Pd8Zn in I4/mmm
functional: r2SCAN
Im ε_inter at ħω = 3 eV: 9.8
Im ε_inter at ħω = 5 eV: 5.4

Ba6IrCu in R-3
functional: r2SCAN
total spin magnetic moment with spin-orbit coupling: 0.74 μB per formula unit

Cu2YLa in #38
functional: r2SCAN
modulus of rigidity (G): 13.8 GPa
elastic modulus (E): 38.4 GPa
Poisson's ratio (μ): 0.39
density: 6.33 g/cm3
incompressibility K: 59.2 GPa
universal anisotropy: 2.8

IrNiFeNb in #47
functional: r2SCAN
computed fundamental gap including spin–orbit effects: 0.00 eV